{"formula": "KLi2AsBr6", "sg": "R-3", "case": "(10-10) surface, 7.7 Å film", "xc": "PBEsol", "average nearest-neighbor distance ⟨dNN⟩ [Å]": 2.571, "film thickness measured between the outermost atomic centers [Å]": 9.352, "shortest interatomic distance [Å]": 2.404}
{"formula": "MoVS₃Te", "sg": "P6̄m2, no. 187", "case": "W-on-Mo substitution (next to 6 S), 1 in every 6 substituted", "xc": "rVV10", "density of electronic states g(E) within roughly 0.4 eV on either side of the Fermi level [states/eV per atom]": 0.392, "spin polarization near the Fermi level [%]": -28.35, "total spin magnetic moment of the cell [Bohr magnetons]": 4.605, "largest local spin magnetic moment μ_spin [Bohr magnetons]": 0.719}
{"formula": "HfZrSnS6", "sg": "R3", "xc": "rVV10", "bulk modulus B0 [GPa]": 36}
{"formula": "Pb₃Se₂Te", "sg": "P3̄m1, no. 164", "case": "(112̄0) surface plane, slab thickness = 8.8 Å", "xc": "r²SCAN+rVV10", "ionization energy [eV]": 4.90}
{"formula": "CsRbCd₂Sb₂", "sg": "P4mm, no. 99", "case": "In-on-Cd substitution, 1 in every 8 substituted", "xc": "LDA", "remark": "doubtful: it includes the strain energy of another functional's geometry", "energy of substitution [eV]": -0.01}
{"formula": "MgLaRu", "sg": "P31m", "case": "Au substituting for Ru (next to 3 La and 6 Mg), 1 in 9", "xc": "PBEsol", "density of electronic states g(E) within roughly 0.4 eV on either side of the Fermi level [states/eV per atom]": 0.541}
{"formula": "RhPt", "sg": "I41/amd", "case": "(110) surface, 6.8 Å film", "xc": "HSE06", "remark": "doubtful: it includes the strain energy of another functional's geometry", "surface energy γ [J/m2]": 2.17}
{"formula": "Ba2GeTe2F2", "sg": "P-4m2", "xc": "MGGAC", "calculated maximum gap around the Fermi energy [eV]": 1.082, "calculated energy of the lowest unoccupied state relative to the highest occupied state [eV]": 1.082}
{"formula": "PbGeI₄", "sg": "C2/m, no. 12", "case": "2D sheet, 3-layer", "xc": "r²SCAN+rVV10", "remark": "doubtful", "hole effective mass (harmonic mean over directions) [m0]": 0.821}
{"formula": "MgCdZn₄Te₆", "sg": "Pmm2, no. 25", "case": "neutral Te interstitial, 24-atom supercell", "xc": "HSE06", "calculated maximum gap around the Fermi energy [eV]": 1.463, "calculated energy of the lowest unoccupied state relative to the highest occupied state [eV]": 1.463}
{"formula": "Fr₂MoOCl₅", "sg": "I4mm, no. 107", "xc": "BEEF-vdW", "remark": "doubtful: it includes the strain energy of another functional's geometry", "E_f [eV per atom]": -1.73}
{"formula": "SrCrMn2F8", "sg": "Cmmm", "case": "(100) surface, 10.5 Å film", "xc": "MACE-MPA-0 (machine-learned potential)", "remark": "not the ground state", "surface energy γ [J/m2]": 0.35}
{"formula": "CsKNa₂Te₂", "sg": "P3̄m1, no. 164", "case": "(101̄0) surface plane, slab thickness = 13.9 Å", "xc": "HSE06", "calculated lowest direct band-gap energy E_dir [eV]": 1.978}
{"formula": "CaAu₂GaGe", "sg": "P4/nmm, no. 129", "case": "(100) surface plane, slab thickness = 4.3 Å", "xc": "PET-OMAD-S (machine-learned potential)", "surface energy γ [J/m2]": 0.80}
{"formula": "TiVSn", "sg": "I4/mmm, no. 139", "xc": "r²SCAN", "E_f [eV per atom]": -0.21}
{"formula": "AgAl", "sg": "Fd3̄m, no. 227", "xc": "PBEsol", "density of electronic states g(E) within roughly 0.4 eV on either side of the Fermi level [states/eV per atom]": 0.352}
{"formula": "Ti₄Pt₄GeSi₃", "sg": "R3m, no. 160", "case": "neutral vacant Ti site (site 1 of 4), 36-atom supercell", "xc": "r²SCAN+rVV10", "remark": "doubtful", "total spin magnetic moment of the cell [Bohr magnetons]": 2}
{"formula": "Cs3Ag2Cl3Br2", "sg": "I4/mmm", "case": "(100) surface, 5.1 Å film", "xc": "LDA", "remark": "doubtful: it includes the strain energy of another functional's geometry", "surface energy γ [J/m2]": 0.21}
{"formula": "CoRhAs2", "sg": "P21/m", "case": "(010) surface, 5.3 Å film", "xc": "WC", "work function [eV]": 4.90}
{"formula": "La₃GeS₂", "sg": "Immm, no. 71", "case": "(100) surface plane, slab thickness = 8.5 Å", "xc": "HSE06", "calculated band gap [eV]": 0.00}
{"formula": "ZrTi₄N₂", "sg": "R3̄m, no. 166", "case": "Fe-on-Ti substitution (site 2 of 2), 1 in every 16 substituted", "xc": "PBEsol", "energy of substitution [eV]": 1.90}
{"formula": "CsMgZn₃As₃", "sg": "Pmm2, no. 25", "xc": "r²SCAN-L", "hole effective mass (harmonic mean over directions) [m0]": 0.341}
{"formula": "CrPO₅", "case": "N-on-P substitution in a sheet, 1 in every 4 substituted", "xc": "r²SCAN", "total spin magnetic moment of the cell [Bohr magnetons]": 4, "largest local spin magnetic moment μ_spin [Bohr magnetons]": 0.867}
{"formula": "NaPbIrH6", "sg": "F-43m", "case": "Ni substituting for Ir, 1 in 4", "xc": "r²SCAN+rVV10", "energy of substitution [eV]": 2.58}
{"formula": "In₇GaSe₈", "sg": "R3m, no. 160", "case": "2D sheet, 2-layer", "xc": "r²SCAN+rVV10", "remark": "doubtful", "ionization energy [eV]": 5.96}
{"formula": "HfCrSi", "sg": "Pnma, no. 62", "xc": "optB86b-vdW", "density of electronic states g(E) within roughly 0.4 eV on either side of the Fermi level [states/eV per atom]": 0.707}
{"formula": "Mn₂CoSn", "sg": "F4̄3m, no. 216", "case": "Zn-on-Mn substitution (next to 4 Co and 4 Mn), 1 in every 16 substituted", "xc": "PBEsol", "remark": "doubtful: the cells may be in different spin or electronic states, so their differences needn't come from the stated change", "a [Å]": 5.957, "mean dopant-site bond length (CN = 8) [Å]": 2.612, "relative change in volume per atom [%]": 2.047}
{"formula": "CrPd₄Au₄", "sg": "I4/mmm, no. 139", "xc": "HSEsol", "remark": "not the ground state", "calculated band gap [eV]": 0.00}
{"formula": "HfNi2As2", "sg": "P-3m1", "case": "Co substituting for Ni, 1 in 12", "xc": "PBEsol+DMFT", "largest persistent d-electron local moment in the paramagnet [Bohr magnetons]": 0.399, "maximum instantaneous local moment of a d shell [Bohr magnetons]": 1.437}
{"formula": "Sb₂SSeTe", "case": "neutral vacant S site (site 1 of 2) in a sheet, 20-atom supercell", "xc": "HSE06", "ionization energy [eV]": 4.50}
{"formula": "ZrS", "sg": "P4/nmm, no. 129", "case": "P-on-S substitution, 1 in every 16 substituted", "xc": "vdW-DF-cx", "density of electronic states g(E) within roughly 0.4 eV on either side of the Fermi level [states/eV per atom]": 0.600}
{"formula": "Sc₂Se₃", "sg": "P3̄1c, no. 163", "case": "neutral interstitial O atom, 40-atom supercell", "xc": "HSE06", "calculated maximum gap around the Fermi energy [eV]": 1.816, "calculated energy of the lowest unoccupied state relative to the highest occupied state [eV]": 1.816, "measured": "undoped Sc2Se3 (Fddd): band gap = 2.13 eV"}